{"compound": "InGaZnO4 in the amorphous state", "system": "O atom (bonded to 1 In, 1 Ga and 2 Zn; 3.00 Å from the defect) at an O vacancy (charge 0; the missing O was bonded to 1 In, 2 Ga and 1 Zn; nearest metals In at 1.6 Å, Zn at 2.0 Å, Ga at 2.3 Å, Ga at 2.5 Å and Ga at 2.8 Å)", "method": "r²SCAN", "remark": "such values missed their lab check; a learned potential made the glass", "oxygen-17 quadrupolar coupling C_Q [MHz]": 2.60, "η (EFG)": 0.41}
{"compound": "quartz (silicon(IV) oxide)", "space_group": "P3221", "system": "S on the O site paired with B on the Si site, charge +2, C1 symmetry, local vibrational mode: the 2nd highest of 2, mainly a stretch of O-B", "method": "r²SCAN", "remark": "may lie within the host's longitudinal optical band", "mode kinetic energy fraction on O at 1.34 Å from the defect's B": 0.29, "mode kinetic energy fraction on O at 1.33 Å from the defect's B": 0.22, "fraction of the mode's kinetic energy localized on the defect's B atom": 0.15, "kinetic energy fraction of the mode localized on an O atom near the defect": 0.06}